Calculated properties

- Li2MnCoAs2 (space group P-4m2), (001)-oriented surface, 12.4 Å film: PBEsol (remark: doubtful) density of states within about 0.2 eV of the Fermi level 0.575 states/eV per atom, spin polarisation near the Fermi level -16.27 %, largest spin moment on one atom 2.370 μB
- fluorite-type nickel disilicide: PBE density of states within about 0.2 eV of the Fermi level 0.294 states/eV per atom, mean Fermi velocity 6.613 10⁵ m/s
- Ti5VC6 (space group C2/m), (010)-oriented surface, 13.6 Å film: r2SCAN density of states within about 0.2 eV of the Fermi level 0.276 states/eV per atom
- Au3Zn (space group Pm-3m), (111) surface, 7.0 Å film: LDA (remark: doubtful: the k-mesh, or the interpolation on it, may be too coarse) density of states within about 0.2 eV of the Fermi level 0.264 states/eV per atom
- TiNbC2 (space group R-3m): LDA density of states within about 0.2 eV of the Fermi level 0.317 states/eV per atom, mean Fermi velocity 6.069 10⁵ m/s
- IrPdGe (space group P4/nmm): r2SCAN density of states within about 0.2 eV of the Fermi level 0.655 states/eV per atom
- Cu2Al3, (010)-cut slab, about 9 Å thick ({331} on the underlying cubic axes), with In for the outermost Al: r2SCAN density of states within about 0.2 eV of the Fermi level 0.330 states/eV per atom
- AgNiIn (space group I4mm): PBEsol density of states within about 0.2 eV of the Fermi level 0.475 states/eV per atom, mean Fermi velocity 6.876 10⁵ m/s
- rutile-type iridium oxide: PBEsol density of states within about 0.2 eV of the Fermi level 0.487 states/eV per atom
- PtAu (space group P-6m2), (11-20)-oriented surface, 8.3 Å film: WC (remark: doubtful) density of states within about 0.2 eV of the Fermi level 0.803 states/eV per atom
- La3Sn (space group Pm-3m), (111)-oriented surface, 8.7 Å film: PBE density of states within about 0.2 eV of the Fermi level 1.401 states/eV per atom
- AlB2-type yttrium diboride (space group P6/mmm): PBE density of states within about 0.2 eV of the Fermi level 0.317 states/eV per atom, mean Fermi velocity 6.140 10⁵ m/s
- B20 chromium monosilicide, (001)-oriented surface, 11.4 Å film: PBEsol (remark: doubtful) density of states within about 0.2 eV of the Fermi level 1.038 states/eV per atom
- Ag (silver), (0001)-cut slab, about 7 Å thick, with Au for the outermost Ag: WC+SOC density of states within about 0.2 eV of the Fermi level 0.311 states/eV per atom
- body-centered cubic niobium, (111)-oriented surface, 7.5 Å film: PBEsol density of states within about 0.2 eV of the Fermi level 1.054 states/eV per atom
- Zr (zirconium), (10-11)-cut slab, about 10 Å thick: PBE density of states within about 0.2 eV of the Fermi level 1.516 states/eV per atom
- CuAuSn, (001) film, about 13 Å thick ({001} on the underlying tetragonal axes), with Sb for the outermost Sn: PBEsol (remark: doubtful) density of states within about 0.2 eV of the Fermi level 0.405 states/eV per atom
- CaSi2 (calcium disilicide), (11-20)-cut slab, about 10 Å thick, with Ba for the outermost Ca: PBEsol density of states within about 0.2 eV of the Fermi level 0.243 states/eV per atom
- TiTaCoAl3 (space group Amm2), (010) surface, 7.3 Å film: r2SCAN density of states within about 0.2 eV of the Fermi level 0.575 states/eV per atom
- NiAs-type vanadium phosphide: PBEsol density of states within about 0.2 eV of the Fermi level 0.611 states/eV per atom
- Ru2Al3 (space group I4/mmm), (001)-oriented surface, 21.4 Å film: LDA (VWN)+SOC (remark: doubtful) density of states within about 0.2 eV of the Fermi level 0.230 states/eV per atom
- AuCu2Sn (space group Ama2): PBE density of states within about 0.2 eV of the Fermi level 0.283 states/eV per atom
- ordered Hf0.5Zr0.5Si, (100)-cut slab, about 11 Å thick (on the ordered crystal's own axes), with Sc for the outermost Zr: PBEsol density of states within about 0.2 eV of the Fermi level 0.451 states/eV per atom
- TiWRu2 (space group P4/mmm), (110) surface, 8.4 Å film: r2SCAN density of states within about 0.2 eV of the Fermi level 0.826 states/eV per atom
- HfSnSe2Te2 (space group P2/m), sheet, 2 layers: r2SCAN (remark: doubtful: the k-mesh, or the interpolation on it, may be too coarse) density of states within about 0.2 eV of the Fermi level 0.274 states/eV per atom
- LiCu2Sn (space group P63/mmc), (10-10)-oriented surface, 7.3 Å film: PBE density of states within about 0.2 eV of the Fermi level 0.461 states/eV per atom
- HfZrCN (space group R3m), (11-20)-oriented surface, 9.8 Å film: RPBE density of states within about 0.2 eV of the Fermi level 0.387 states/eV per atom
- AlCu (space group P-6m2), (11-20) surface, 11.0 Å film: LDA density of states within about 0.2 eV of the Fermi level 0.277 states/eV per atom
- Hf2Zr2CN3 (space group P-3m1), (11-20)-oriented surface, 6.3 Å film: PBEsol density of states within about 0.2 eV of the Fermi level 0.651 states/eV per atom
- CoAuGeSi (space group Pmn21), (100)-oriented surface, 7.1 Å film: RPBE density of states within about 0.2 eV of the Fermi level 0.517 states/eV per atom
- V2RuCoGe2 (space group Pmn21), (100) surface, 3.8 Å film: LDA density of states within about 0.2 eV of the Fermi level 0.946 states/eV per atom
- BiPd (space group P63/mmc), (11-20)-oriented surface, 6.4 Å film: PBEsol (remark: doubtful) density of states within about 0.2 eV of the Fermi level 0.770 states/eV per atom